Computed values

r2SCAN+rVV10 predicts that CoSi (100) on FeAs2 (101) (remark: this method failed a lab check: work of separation) has a work of separation of 3.00 J/m².
r2SCAN+rVV10 gives GeSe (001) on SrH2 (100) a work of separation of 0.45 J/m², a shortest nearest-neighbor distance across the interface of 1.66 Å and an interface dipole (ID) of 0.69 eV.
r2SCAN+rVV10 predicts that hexagonal C (0001) on In (101) has a work of separation of 0.35 J/m², a shortest nearest-neighbor distance across the interface of 3.62 Å and a ΔΦ (C relative to In) of 0.23 eV.
r2SCAN+rVV10 predicts that Cs2PtCl6 (111) on CrGeTe3 (0001) has a work of separation of 0.22 J/m², a shortest nearest-neighbor distance across the interface of 3.77 Å and an interface dipole (ID) of -0.38 eV.
r2SCAN+rVV10 gives P42/mnm RuO2(110) on Pnnm RuAs2(101) (remark: this method failed a lab check: work of separation) a work of separation of 1.98 J/m².
r2SCAN+rVV10 gives CoAl (110) deposited on ThO2 (110) (remark: this method failed a lab check: a work of adhesion's change between two substrates) a work of separation of 1.10 J/m², an effective work of adhesion min(W_sep, 2γ_metal) of 1.10 J/m² and a Young contact angle θY of 126 °.
r2SCAN+rVV10 predicts that Pm-3m RbCaF3(110) on R-3c LaAlO3(10-14) has a work of separation of 1.35 J/m², a shortest nearest-neighbor distance across the interface of 1.85 Å and an interface dipole (ID) of -0.85 eV.
r2SCAN+rVV10 gives FeAl6 (111) on Ba2ZnSb2 (010) (remark: this method failed a lab check: work of separation) a work of separation of 0.94 J/m².
r2SCAN+rVV10 gives NbIr3 (111) on HfS2 (0001) (remark: this method failed a lab check: work of separation) a work of separation of 1.36 J/m².
r2SCAN+rVV10 predicts that WS2 (0001) on BaPbO3 (110) has a work of separation of 0.30 J/m², a shortest nearest-neighbor distance across the interface of 3.19 Å and an interface dipole (ID) of 0.30 eV.
r2SCAN+rVV10 predicts that Zr (0001) deposited on Sc2O3 (110) (remark: this method failed a lab check: a work of adhesion's change between two substrates) has a work of separation of 1.84 J/m², an effective work of adhesion min(W_sep, 2γ_metal) of 1.84 J/m² and a Young contact angle θY of 93 °.
r2SCAN+rVV10 predicts that R-3c IrF3(01-12) on F-43m BeSe(110) has a work of separation of 1.67 J/m², a shortest nearest-neighbor distance across the interface of 1.54 Å and an interface dipole (ID) of 1.80 eV.
r2SCAN+rVV10 gives FeAl3Si2 (001) on Sr2ZnN2 (001) (remark: this method failed a lab check: work of separation) a work of separation of 2.02 J/m².
r2SCAN+rVV10 predicts that Cu (001) deposited on Ta-terminated TaB2 (0001) has a work of separation of 4.67 J/m², an effective work of adhesion min(W_sep, 2γ_metal) of 4.04 J/m², a Young contact angle θY of 0 ° and an interfacial separation of 2.11 Å.
r2SCAN+rVV10 predicts that Y2C3 (110) on Co2MnAl (110) has a work of separation of 2.74 J/m², a shortest nearest-neighbor distance across the interface of 2.03 Å and a ΔΦ (Y2C3 relative to Co2MnAl) of -1.71 eV.
r2SCAN+rVV10 gives Ta(110) on NiGe(011) (MnP structure) (remark: this method failed its lab check) a work of separation of 3.62 J/m², an effective work of adhesion min(W_sep, 2γ_metal) of 3.62 J/m² and a Young contact angle θY of 75 °.
r2SCAN+rVV10 gives PdAs2 (100) on Cu2WS4 (001) (remark: this method failed a lab check: work of separation) a work of separation of 0.32 J/m².
r2SCAN+rVV10 predicts that I4/mcm Fe2B(001) on F-43m BeSe(100) (remark: this method failed a lab check: work of separation) has a work of separation of 1.87 J/m².
r2SCAN+rVV10 gives BaGeF6 (01-12) on AlF3 (10-14) a work of separation of 0.89 J/m², a shortest nearest-neighbor distance across the interface of 1.86 Å and an interface dipole (ID) of -2.19 eV.
r2SCAN+rVV10 predicts that Ag (111) on BaNiO3 (10-10) (remark: this method failed a lab check: work of separation) has a work of separation of 0.56 J/m².
r2SCAN+rVV10 predicts that AgLaOS (102) on Ag2O (110) has a work of separation of 1.53 J/m², a shortest nearest-neighbor distance across the interface of 2.41 Å and an interface dipole (ID) of -0.51 eV.
r2SCAN+rVV10 gives Ccce AuSn4(010) on P42/mnm CoF2(110) (remark: this method failed a lab check: work of separation) a work of separation of 0.52 J/m².
r2SCAN+rVV10 predicts that hexagonal Si3N4 (10-10) on GdScO3 (001) has a work of separation of 2.37 J/m², a shortest nearest-neighbor distance across the interface of 1.65 Å and an interface dipole (ID) of 2.19 eV.
r2SCAN+rVV10 gives VN (100) on tetragonal PbTiO3 (100) (remark: this method failed a lab check: work of separation) a work of separation of 2.52 J/m².
r2SCAN+rVV10 predicts that In(101) on Hf-ended HfB2(0001) (aluminium diboride structure) has a work of separation of 2.96 J/m², an effective work of adhesion min(W_sep, 2γ_metal) of 1.03 J/m², a Young contact angle θY of 0 ° and an interfacial separation of 2.49 Å.
r2SCAN+rVV10 gives InGaO3 (11-20) on NbFeSb (110) a work of separation of 2.31 J/m², a shortest nearest-neighbor distance across the interface of 1.97 Å and an interface dipole (ID) of -0.08 eV.
r2SCAN+rVV10 gives P-3m1 Ag2F(01-11) on Fm-3m ScSe(100) a work of separation of 1.66 J/m², a shortest nearest-neighbor distance across the interface of 1.92 Å and a ΔΦ (Ag2F relative to ScSe) of 1.62 eV.
r2SCAN+rVV10 gives Sr3Ti2O7 (001) on Ga2AsP (001) [zincblende (100)] a work of separation of 1.17 J/m², a shortest nearest-neighbor distance across the interface of 1.90 Å and an interface dipole (ID) of -2.97 eV.
r2SCAN+rVV10 gives ScRh3 (100) on Mo2N (001) a work of separation of 4.06 J/m², a shortest nearest-neighbor distance across the interface of 2.18 Å and a ΔΦ (ScRh3 relative to Mo2N) of 1.24 eV.
r2SCAN+rVV10 gives I4/mmm La2O2Te(101) on I41/amd GdVO4(100) a work of separation of 0.57 J/m², a shortest nearest-neighbor distance across the interface of 2.56 Å and an interface dipole (ID) of -1.57 eV.
r2SCAN+rVV10 gives Sr3Sn2O7 (100) on rhombohedral BaTiO3 (11-20) a work of separation of 0.70 J/m², a shortest nearest-neighbor distance across the interface of 2.42 Å and an interface dipole (ID) of -0.69 eV.
r2SCAN+rVV10 gives bilayer NiTe (remark: this method failed a lab check: work of separation) a work of separation of 0.603 J/m².